Computed values

TiNbGe2Si2 [F222]; PET-OMat-S (machine-learned potential) (remark: without LO-TO splitting); top zone-centre optical mode 362 cm⁻¹
BaAg2Ge3 [P6/mmm]; DFT (PBEsol) (remark: without LO-TO splitting); top zone-centre optical mode 192 cm⁻¹
Mg3BeN2O [P4/mmm]; DFT (PBEsol) (remark: without LO-TO splitting); top zone-centre optical mode 1282 cm⁻¹
RbIBr [Cm]; r2SCAN meta-GGA (remark: without LO-TO splitting); top zone-centre optical mode 188 cm⁻¹
Ba2AuP [R3m]; PET-OMat-S (machine-learned potential) (remark: without LO-TO splitting); top zone-centre optical mode 193 cm⁻¹
GeSi3O8 [Cmmm], on the lattice of SnSi3O8; DFT (PBEsol) (remark: without LO-TO splitting); top zone-centre optical mode 817 cm⁻¹
HfPd2In [P4/mmm], +1.5% uniaxial strain along [100]; HSE06 hybrid DFT (remark: without LO-TO splitting); top zone-centre optical mode 164 cm⁻¹
CaAu4P2 [Cmmm]; PET-MAD-S 1.6 (machine-learned potential) (remark: without LO-TO splitting); top zone-centre optical mode 419 cm⁻¹
iron palladium [Pm-3m]; DFT (PBEsol) (remark: not the ground state; without LO-TO splitting); top zone-centre optical mode 184 cm⁻¹
gallium vanadate [I4_1/amd]; DFT (PBEsol) (remark: without LO-TO splitting); top zone-centre optical mode 971 cm⁻¹
V4InC2As [P-6m2]; HSE06 hybrid DFT (remark: without LO-TO splitting); top zone-centre optical mode 660 cm⁻¹
ordered Mo0.5W0.5AlCo2 [Amm2]; MACE-MPA-0 (machine-learned potential) (remark: without LO-TO splitting); top zone-centre optical mode 399 cm⁻¹
Nb2Rh [Fmmm]; HSE06 hybrid DFT (remark: without LO-TO splitting); top zone-centre optical mode 216 cm⁻¹
Cu3In2Ag [Amm2]; PET-OMAD-S (machine-learned potential) (remark: without LO-TO splitting); top zone-centre optical mode 189 cm⁻¹
C6H4N2Se [P21/c], at 1.5 GPa; r2SCAN+D3(BJ) (remark: without LO-TO splitting); top zone-centre optical mode 3220 cm⁻¹
MgAgAlTe3 [Cm]; PET-MAD-S 1.6 (machine-learned potential) (remark: without LO-TO splitting); top zone-centre optical mode 327 cm⁻¹